Computed values

## Zr3HfO8 [P-4m2], +2% biaxial strain in the (001) plane, other dimensions held
DFT (PBE) results
mean electron effective mass: 0.82 m_e

## BaSrHfZrO6 [Pmmm]
DFT-LDA results
mean electron effective mass: 0.47 m_e

## trigonal Ge11Si [P3m1]
r2SCAN meta-GGA results
mean electron effective mass: 0.04 m_e

## monoclinic YLaSi2O7 [C2]
r2SCAN meta-GGA results
mean electron effective mass: 0.61 m_e

## orthorhombic zinc silicon nitride, -1% uniaxial deformation along [001]
DFT (PBEsol) results
mean electron effective mass: 0.33 m_e

## monoclinic GeSi2N4 [Pm], ε_biax = -2.4% in the (100) plane
DFT (PBEsol) results
remark: doubtful
mean electron effective mass: 0.87 m_e

## cubic LiPb2O6I [Fm-3m], ε_biax = +3% in the (111) plane, all other strains zero
AM05 results
mean electron effective mass: 0.89 m_e

## orthorhombic Ge2ZrTiO6 [Amm2]
DFT (PBE) results
remark: doubtful
mean electron effective mass: 1.33 m_e

## InGaAl2O6 [Cm], +1.5% biaxial strain in the (100) plane
DFT (PBEsol) results
mean electron effective mass: 0.29 m_e

## orthorhombic AlGaB2N4 [Amm2], +2% uniaxial deformation along [001]
DFT-LDA results
mean electron effective mass: 0.49 m_e

## orthorhombic P2Se5 (diphosphorus pentaselenide) [Fdd2]
LAK results
mean electron effective mass: 0.53 m_e

## monoclinic GaAl6P7 [Cm], ε_biax = -2% in the (010) plane
r2SCAN meta-GGA results
mean electron effective mass: 0.33 m_e

## monoclinic Au2BiSbS4 [Cc]
PBE+D4 results
remark: doubtful
mean electron effective mass: 0.59 m_e

## cubic K2NaAsCl6 [Fm-3m]
r2SCAN meta-GGA results
mean electron effective mass: 0.56 m_e

## tetragonal AuSbO2 [P4mm]
r2SCAN+D3(BJ) results
mean electron effective mass: 0.29 m_e

## cubic RbBr (rubidium bromide) [Fm-3m], in the KBr lattice
DFT-LDA results
mean electron effective mass: 0.34 m_e

## CdZnTe2 [P3m1], -1% uniaxial strain along [11-20]
r2SCAN meta-GGA results
mean electron effective mass: 0.10 m_e

## rhombohedral ordered Hf0.4Zr0.6O2 [R-3m], ε_biax = +1% in the (0001) plane
DFT (PBEsol) results
mean electron effective mass: 0.85 m_e

## orthorhombic ordered Sn0.5Si0.5O2 [Cmmm], [010], [100] shear strain component = +3%
DFT (PBE) results
mean electron effective mass: 0.27 m_e

## orthorhombic H3AlO3 [P2_12_12_1], ε_biax = +1% in the (001) plane
DFT (PBE) results
mean electron effective mass: 0.41 m_e

## rhombohedral MgPbSSe [R3m]
DFT (PBE) results
mean electron effective mass: 0.28 m_e

## trigonal ordered Cs0.5Li1.5S [P-3m1]
MS2 results
mean electron effective mass: 0.46 m_e

## KCuTiN2 [P-4m2], +0.5% biaxial strain in the (001) plane
DFT-LDA results
remark: doubtful
mean electron effective mass: 0.48 m_e

## cubic Pb2ZrHfO6 [Fm-3m]
r2SCAN meta-GGA results
mean electron effective mass: 0.29 m_e